Computed values

| Compound | Space group | System | Method | Remark | Result |
|---|---|---|---|---|---|
| Si(001) with an overlayer of SiO2 (model 2) | - | Si atom (bonded to 3 O at 1.61 to 1.65 Å and 1 Si at 2.49 Å; 1.2 Å from the defect's centre; 5.6 Å into the amorphous SiO2 from the interface) at an O vacancy (charge 0; 5.2 Å into the amorphous SiO2 from the interface) in a stack | HSE06 ΔSCF | atoms' shifts narrowly missed their lab check; one small model of the interface; the frozen core made Si's shifts 12% too large in test molecules; includes this model's interface dipole | core-level Si 2p binding-energy shift (relative to the mean line inside the Si without the defect) 3.63 eV |
| zinc-blende InP | #216 | nitrogen substitutional on phosphorus, charge 0, atom: In with 1 N at 2.25 Å and 3 P at 2.59 Å, 2.2 Å from the defect | r²SCAN | - | Bader charge of In (ground state) 0.96 e; change in the Bader charge of In (from the perfect crystal) 0.14 e |
| bare Ru(0001) slab | - | C atom (bonded to 3 H, and to 3 Ru of the surface) of intact adsorbed CH3, coverage 0.99 per nm² | r2SCAN ΔSCF on r2SCAN+rVV10 geometries | - | core-level C 1s binding energy (from the Fermi level, calibrated to one measured line) 284.09 eV |
| amorphous SiO2 with 4.1 OH per nm² | - | reaction [C4H9O3P]H* + RuO4 → [C4H9O3P]ORuO2(OH)* at a full inhibitor layer of butylphosphonic acid (bound by BuPO3H2 + OH* → PC4H10O3* + H2O; 3.4 per nm²), 1.45 nm² cell | optB88-vdW//r2SCAN+rVV10 | not checked against measurements; one patch of a glass that a learned potential made; the slab has a lower form | transition-state energy (relative to the separated reactants) 0.54 eV; activation barrier (from the adsorbed state) 1.28 eV; reaction energy (from the separated reactants to the adsorbed products) -1.10 eV |
| beta-Si3N4 | P63/m | Pd on Si's site, net spin 1 μB at charge -3 and 0 μB at charge -4 | r²SCAN | an unsure charge correction; such energies were too low in their lab check | vertical emission energy if radiative (electron capture at charge -3) 0.17 eV; vertical photoionization energy (electron release from charge -4) 2.19 eV; vertical emission energy if radiative (hole capture at charge -4) 2.80 eV; vertical photoionization energy (hole release from charge -3) 4.82 eV |
| GaLi2Pd | #216 | - | RPBE + Boltzmann transport with electron-phonon scattering | the same calculation in r2SCAN missed its lab check | phonon-limited resistivity at 295 K 9.72 μΩ cm; electron mean free path at 295 K, as ρλ over the phonon-limited resistivity 8.92 nm |
| amorphous In-Ga-O with In:Ga = 3:1 | - | In atom (neighbours O at 2.01, 2.07, 2.09 and 2.10 Å; nearest metal Ga at 3.23 Å; 4.42 Å from the defect) at an O vacancy (charge +1; the missing O was bonded to 3 In and 1 Ga; nearest metals Ga at 1.7 Å, In at 1.9 Å, In at 2.4 Å, In at 3.2 Å and Ga at 3.4 Å) | r²SCAN | not checked against measurements; a learned potential made the glass; it may ionize in a larger cell; this method's Ga and In couplings were 30 to 70% too small in two measured radicals; the isotropic part lacks core polarization; this form is never the stable one in HSE06 | isotropic ¹¹⁵In hyperfine coupling 186 MHz; principal ¹¹⁵In hyperfine value (smallest in size) 181 MHz; principal ¹¹⁵In hyperfine value (middle in size) 182 MHz; principal ¹¹⁵In hyperfine value (largest in size) 196 MHz |
| the gas-phase dissociative electron attachment e⁻ + TaHCl3 → TaCl3⁻ + H | - | - | ωB97M-V//ωB97X-D3(BJ) | not checked against measurements; a ground state's spin is unsure | thermochemical threshold energy at 0 K 1.52 eV |
| CW | #187 | random substitution of carbon by hydrogen, 2.9 per 100 lattice sites, or 6% of the C sites | r2SCAN on PBEsol geometries | - | density of states at the Fermi level 0.23 states/(eV atom) |
| O2(a) → 2 O(a) over Pt(111) | - | - | harmonic transition-state theory on rev-vdW-DF2 | this method missed its lab check on barriers | log10 of the forward rate constant in s⁻¹ (200 °C) 9.8; log10 of the forward rate constant in s⁻¹ (300 °C) 10.4; log10 of the forward rate constant in s⁻¹ (400 °C) 10.8; log10 of the backward rate constant in s⁻¹ (300 °C, per site at unit coverages) -5.4; log10 of the reaction probability per collision from the gas (300 °C) -0.1 |
| Hf(NMe2)4 adsorbed on aminated monoclinic HfO2(001), with 3.8 bridging NH2 and 3.8 bridging OH per nm² | - | coverage 0.95 per nm², reacted: HfC8H25N4 (with H from the surface, on N and O) | rev-vdW-DF2//r2SCAN+rVV10 | not checked against measurements; the surface is metastable, as it has a lower form; other products may be lower | reactive adsorption energy from the gas (negative if exothermic) -1.56 eV |
| gaseous SiMe3(dmae) | - | name: (2-dimethylaminoethoxy)trimethylsilane | binary-encounter-Bethe (BEB) theory on Hartree-Fock orbitals with an ωB97M-V threshold | not checked against measurements | total electron-impact ionization cross section at 10 eV 0.266 Å²; total electron-impact ionization cross section at 12 eV 0.761 Å²; total electron-impact ionization cross section at 15 eV 2.47 Å²; total electron-impact ionization cross section at 20 eV 7.98 Å²; total electron-impact ionization cross section at 30 eV 16.5 Å²; total electron-impact ionization cross section at 50 eV 23.8 Å² |
| single gas-phase pair of neutral Rh and Pb atoms | - | lowest electronic state found, spin-unrestricted | scalar-relativistic ωB97M-V | unlike r2SCAN's | net number of unpaired spins (0.5 Å apart) 3 |
| OH⁻ formation from gaseous RuF2(OH) by electron-induced ion-pair dissociation, leaving RuF2⁺ | - | - | r2SCAN-D4//ωB97X-D3(BJ) | not checked against measurements | thermochemical threshold energy at 0 K 11.27 eV |
| Si(100)-(2×1) with two H per dimer, one on each dimer atom | - | reaction GeCl4 → GeCl3* + Cl* (opening one of the surface's Si-Si bonds), 1.18 nm² cell | optB88-vdW//r2SCAN+rVV10 | not checked against measurements | reaction energy (from the separated reactants to the adsorbed products) -1.10 eV |
| 1T-SnS2 monolayer, free-standing, with one top-side S point vacancy and one Ni atom | - | - | RPBE on r2SCAN+rVV10 geometries | the same calculation in r2SCAN+rVV10 missed its lab check | binding energy (at its deepest site, against the free atom, positive if bound) 4.42 eV; energy relative to the free atom (at the transition state for passing through) -2.27 eV; energy relative to an adatom on the pristine sheet (at its deepest site) -0.62 eV; energy relative to an adatom on the pristine sheet (at the transition state for passing through) 1.53 eV |
| saturated AlN(10-10) with one Al–NH2 bond per topmost Al and one N–H bond per topmost N | - | band of the bend of NH bonded to three Al (the 2nd highest in wavenumber of 3 such; one mode per cell) at the reacting site after the step N-H* + HfCl4 → N-HfCl3* + HCl, 0.9 nm² cell | r2SCAN+rVV10 | noisy force constants; the product may have lower forms | harmonic wavenumber 1033 cm-1; harmonic wavenumber with D in place of H 797 cm-1 |
| wet-etch step in which NH3 in water breaks the Ge-O bond of the GeO2 cluster model Ge(OH)3-OGe(OH)3 | - | 3 further explicit waters, etchant at 1 mol/L, associative path | ωB97M-V/C-PCM//B3LYP-D4 | this method missed its lab check; the change with temperature is unreliable | log10 of the Eyring rate per bond in s⁻¹ (80 °C, 1 mol/L of etchant) 2.9 |
| TiN(111), with a full layer of O in the places of the next N, and H on one O in three | - | inhibitor layer of butylphosphonic acid (bound by BuPO3H2 → BuPO3H2*), 1.62 nm² cell | optB88-vdW//r2SCAN+rVV10 | r2SCAN+rVV10 missed its lab check on layers' densities and losses | saturation coverage (until sites run out or further molecules gain over 0.5 eV less than the first) 4.9 molecules per nm² |
| amorphous In-Zn-O with In:Zn = 1:5 | - | O atom (bonded to 1 In and 3 Zn; 3.79 Å from the defect) at an O vacancy holding two H (charge 0; as two H on metals; the missing O was bonded to 1 In and 3 Zn; nearest metals Zn at 2.0 Å, Zn at 2.1 Å, In at 2.4 Å, Zn at 2.6 Å and Zn at 2.6 Å) | r²SCAN | such values missed their lab check; a learned potential made the glass | quadrupole coupling C_Q of ¹⁷O -2.44 MHz; field-gradient asymmetry η 0.49 |
| the gas-phase ion-pair formation e⁻ + MgClI → MgI⁺ + Cl⁻ + e⁻ | - | - | PBE0-D3(BJ)//ωB97X-D3(BJ) | not checked against measurements | thermochemical threshold energy at 0 K 8.57 eV |
| wet-etch step in which NH3 in water breaks the W-O bond of the WO3 cluster model WO2(OH)-OWO2OH | - | 3 further explicit waters, etchant at 1 mol/L, a path on which the metal first binds the new group | ωB97M-V/SMD//B3LYP-D4 | this method missed its lab check; the metal has fewer neighbors than in many solids, so may react far more easily than its film; the metal may hold too few waters; ωB97M-V's barriers on metals are below measured ones; forms with a further bridge, which can be much lower, were left out | Gibbs energy barrier at 25 °C (largest rise from the reactants or any minimum reached first) 69.6 kJ/mol; log10 of the Eyring rate per bond in s⁻¹ (25 °C, 1 mol/L of etchant) 0.6 |
| the transition state of the gas-phase silylation Ru(CH3)Cp(CO)2 + SiH4 → Ru(SiH3)(CH3)(CO)2 + CpH | - | singlet path | ωB97X-D3(BJ) | - | H-C distance (forming bond) 1.68 Å; H-C Mayer bond order (forming bond) 0.30 |
| SiHCl3 + TiCl4 → SiCl4 + TiHCl3 ligand-exchange transition state in the gas phase | - | singlet path | ωB97X-D3(BJ) | - | Si-H distance (breaking bond) 1.56 Å; Si-H Mayer bond order (breaking bond) 0.55; Ti-Cl distance (breaking bond) 2.34 Å; Ti-Cl Mayer bond order (breaking bond) 0.72; Si-Cl distance (forming bond) 2.33 Å; Si-Cl Mayer bond order (forming bond) 0.63 |
| lone antimony atom on a free-standing one-layer 1H-NbS2 membrane with one missing S atom in the top face | - | at the transition state for passing through | rev-vdW-DF2 | - | deformation energy of the sheet 5.02 eV |
| solid Mo(C4H6)3 (C4H6 has SMILES C=CC=C) | - | molecular crystal, space group P63/m, 2 formula units per primitive cell, an ordered model of a disordered crystal | rev-vdW-DF2 | - | mean Mo-C bond length 2.309 Å; shortest intermolecular C-H contact 2.73 Å; shortest intermolecular H-H contact 2.28 Å; shortest intermolecular C-C contact 3.64 Å |
| Si28B6P4O75 model of BPSG with three B and two P for every 14 Si | - | reaction P=O + HF → P(F)-OH of one molecule with one P=O bond, at one 1.45 Å bond picked as typical, with the attacked P bonded to O at 1.45, O at 1.57, O at 1.57 and O at 1.58 Å, and the double bond's O to P at 1.45 Å, the 1st of 2 such | r2SCAN+rVV10 | not checked against measurements; the glass is a bond-switching model | energy of the molecule beside the bond before it reacts (relative to the free gas and the empty glass) -0.70 eV |
| gas-phase dissociative ionization e⁻ + Sn(SiMe3)Cl3 → SnCl3 + SiMe3⁺ + 2 e⁻ | - | - | B2GP-PLYP-D3(BJ)//ωB97X-D3(BJ) | not checked against measurements | thermochemical threshold energy at 0 K 9.35 eV |
| Mo(110) surface with a 1/2 ML (2×1) oxygen overlayer in threefold sites | - | surface O atom (bonded to 3 Mo, and to Ta of the adsorbate; 0.1 Å above the adsorbate-free surface's top heavy atom; one of 2 alike) beside reacted TaCl5 (split into Cl4Ta (on Mo and O) and Cl (on Mo)), coverage 0.89 per nm² | r2SCAN ΔSCF on r2SCAN+rVV10 geometries | its lab check passed, but had no case like this; other products may be lower | core-level O 1s binding energy (from the Fermi level, calibrated to one measured line) 531.13 eV |
| *RuCl(CO) → *Ru(CO) + *Cl on RuAl(100) (Al-terminated) | - | - | harmonic transition-state theory on rev-vdW-DF2 | this method missed its lab check on barriers | log10 of the forward rate constant in s⁻¹ (200 °C) 9.1; log10 of the forward rate constant in s⁻¹ (300 °C) 9.8; log10 of the forward rate constant in s⁻¹ (400 °C) 10.2; log10 of the backward rate constant in s⁻¹ (300 °C, per site at unit coverages) 8.2 |
| amorphous In-Ga-Zn oxide (In:Ga:Zn = 1:1:2) | - | O atom (bonded to 1 In and 3 Zn at 1.90 to 2.07 Å), defect-free, quenched sample 4 | LAK on r2SCAN geometries | such values missed their lab check; a learned potential made the glass | quadrupole coupling C_Q of ¹⁷O -3.22 MHz |
| gaseous SiF(OH)2⁺ | - | singlet, cation of: fluorodihydroxosilicon | ωB97X-D3(BJ) | - | Si-F distance 1.537 Å; Si-O distance (center to ligand) 1.558 Å; smallest F-Si-O angle 116 degrees; largest F-Si-O angle 122 degrees; O-Si-O angle 123 degrees |